Formula, Symmetry, Case, Theory, Result
CaZn2S2Te, Imm2, -, MACE-MPA-0 (machine-learned potential), min. optical phonon freq. at Γ (imag. as negative) 27.86 1/cm
Cd2HgS3, I-4m2, -, LAK, cell volume per atom 27.0 Å³/atom
δ-TaN, Fm-3m, -, AM05, Poisson's ratio (Voigt–Reuss–Hill average) 0.336; longitudinal wave velocity of the polycrystalline aggregate 5.890 km/s; transverse wave speed cT in a polycrystalline solid 2.925 km/s; Debye temperature from elastic constants 447.1 K
O3Y2, R-3c, -0.75% biaxial strain parallel to (0001), DFT-PBE, strain along the (0001) plane normal 0.763 %